First-principles data

Crystal	Symmetry	Theory	Remark	Result
Zr deposited on AlSb(110)	-	r2SCAN	-	interface energy -0.191 J/m²
GdTaO4(010) (P2/c)/Mg2V2O7(001) (P-1) interface	-	r2SCAN+rVV10	-	work of separation 1.77 J/m²; shortest distance across 2.03 Å; interface dipole 0.275 eV
BiOBr on Bi2Te3	-	r2SCAN+rVV10 with HSE06 band edges	this method failed a lab check: barrier for holes	hole barrier from the lower sheet into the upper 2.33 eV
Fe3Rh2Ga3	R3m, rhombohedral	r2SCAN	-	volume 13.1 Å³/atom
Pb(110) (Fm-3m)/La2Zr2O7(110) (Fd-3m) interface	-	r2SCAN+rVV10	this method failed a lab check: work of separation	work of separation 0.413 J/m²
Sb2Te(0001) (P-3m1)/Sr(0001) (P63/mmc) interface	-	r2SCAN+rVV10	-	work of separation 1.37 J/m²; shortest distance across 3.30 Å; contact potential 1.46 eV
InP(110) (F-43m)/LaYO3(100) (Pnma)	-	r2SCAN+rVV10 with HSE06 band edges	-	valence offset (film less substrate) 2.07 eV; conduction offset (film less substrate) -2.90 eV
I-42m Ag2BaGeS4(001) on Fm-3m KCl(100)	-	r2SCAN+rVV10	-	work of separation 0.258 J/m²; shortest distance across 3.08 Å; interface dipole 0.989 eV
TlSi on amorphous Al2O3	-	r2SCAN	a learned potential made the glass	work function of the parted electrode 3.72 eV; unrelaxed work of separation 0.702 J/m²
MnSb(10-10) (P63/mmc)/PtS(101) (P42/mmc) interface	-	r2SCAN+rVV10	-	shortest distance across 2.34 Å; interface dipole -0.559 eV
Im-3m Ta(110) on P212121 BeO2H2(101), fit 2	-	r2SCAN+rVV10	this method failed a lab check: work of separation	work of separation 1.21 J/m²
Co2Si(100) (Pnma)/CdSe(11-20) (P63mc) interface	-	r2SCAN+rVV10	this method failed a lab check: work of separation	work of separation 1.90 J/m²